First-principles data

DFT-r2SCAN predicts that Ag2MgSnSe4 in P-42m has a magnetization M of 0.00 μB/atom.
HSE06 with spin-orbit coupling gives AgSn2As3 in Cc a theoretical Eg of 0.00 eV.
DFT-r2SCAN gives Ti3ZnC2 MAX phase an incompressibility of 155 GPa.
r2SCAN+rVV10 predicts that Pb3SiTe4 (211) in Pm-3m (remark: perhaps lowered by a distortion) has a surface energy γ of 0.32 J/m^2.
r2SCAN+rVV10 gives BiScTe3 (0001) in R3m a surface energy γ of 0.23 J/m^2.
DFT-r2SCAN gives CsSbO2 (13-1) in C2/c a surface energy γ of 0.23 J/m^2.
DFT-r2SCAN gives pyrochlore Lu2Ti2O7 a modulus of rigidity (G) of 112 GPa and a modulus of elasticity of 284 GPa.
DFT-r2SCAN gives B5H9 in I4mm an incompressibility of 4 GPa.